- ordered TiTa0.5Nb0.5C2(0 0 1) surface (No. 119): DFT-r2SCAN surface formation energy 1.68 J/m²
- LiCuGa2O4(01-13) surface (No. 164): DFT-r2SCAN surface formation energy 1.11 J/m²
- Li2SrBr4(0 2 1) surface (No. 36): DFT-r2SCAN surface formation energy 0.19 J/m²
- CaCu2In(1 1 0) surface (No. 225): DFT-r2SCAN surface formation energy 0.75 J/m²
- AlIr2O6(0 0 1) surface (No. 60): DFT-r2SCAN surface formation energy 1.75 J/m²
- VGaAl2 (I4/mmm), (112) surface: r2SCAN+rVV10 surface formation energy 1.79 J/m²
- I-copper tungsten sulfide(0 0 1) surface: DFT-r2SCAN surface formation energy 0.05 J/m²
- ZrOS (zirconium oxysulfide) (No. 198), (1 1 0) face: DFT-r2SCAN surface formation energy 0.95 J/m²